Calculated properties

DFT (r2SCAN) run on MnHfSb2 [P-3m1, no. 164], (10-10) face, t_film = 3.4 Å (remark: doubtful) finished: WF = 4.67 eV
DFT (LDA) run on AlB2-type ScZn2, (11-20) face, t_film = 8.6 Å finished: WF = 4.37 eV
hybrid DFT (HSE06) run on InGa4Bi, slab model of the (11-20) surface, thickness of about 7 Å, with substitution of the outermost Ga by Ge (remark: doubtful) finished: WF = 4.09 eV
DFT-PBEsol run on LaAuZn2In [I-4m2, no. 119], (100) face, t_film = 6.5 Å finished: WF = 3.65 eV
r²SCAN+D3(BJ)-ATM run on MgYPd [P-62m], (10-10) surface, 6.4 Å film finished: WF = 3.14 eV
hybrid DFT (HSE06) run on Au2Ag3, (100) film, about 10 Å thick, with Zn for the outermost Ag finished: WF = 4.64 eV
hybrid DFT (HSE06) run on Hf6CuTe2 [P-62m, no. 189], (10-10) face, t_film = 13.0 Å finished: WF = 3.69 eV
rVV10 run on Mo2ReSe6 [Cm], sheet, 2 layers finished: WF = 4.21 eV